First-principles data

formula; space group; theory; result
LaTaN₃; No. 14; r2SCANh; "computed minimum vertical gap between the valence and conduction bands 1.49 eV; computed band gap including spin-orbit coupling 1.40 eV; volumetric mass density 8.83 g/cm³; energy above the convex hull of competing phases 60 meV per atom"
CsBa₂InPa₂O₉; No. 123; HSE06; computed minimum vertical gap between the valence and conduction bands 4.12 eV